DFT results

Calculations on an H atom (of a hydroxyl; nearest O at 0.968 and 2.42 Å; its O has Zn at 1.94 Å (which has 4 O), Zn at 2.08 Å (4 O), Zn at 2.20 Å (4 O)) at interstitial H (charge +1; as a hydroxyl; nearest metals Zn at 2.3 Å, Zn at 2.4 Å, Zn at 2.4 Å, Zn at 2.6 Å and Ga at 3.6 Å) in a-Ga-Zn-O (cation ratio Ga:Zn = 1:1) with LAK on r²SCAN geometries (remark: such values missed their lab check, which had only other elements; a learned potential made the glass) yield a quadrupolar coupling C_Q(²H) of 0.295 MHz and a quadrupole asymmetry parameter η of 0.05. Calculations on an H atom (neighbours In at 1.91 Å (which has 4 O), In at 2.04 Å (5 O); nearest O at 2.72 and 2.77 Å) at an O vacancy holding one H (charge +1; as H on metal; the missing O was bonded to 4 In; nearest metals In at 2.1 Å, In at 2.2 Å, In at 2.6 Å, In at 2.6 Å and In at 3.7 Å) in amorphous indium gallium zinc oxide with an atomic ratio of In:Ga:Zn = 3:1:1 with HSE06 on r²SCAN geometries (remark: such values missed their lab check, which had only other elements; a learned potential made the glass) yield a quadrupolar coupling C_Q(²H) of 0.048 MHz and a quadrupole asymmetry parameter η of 0.24.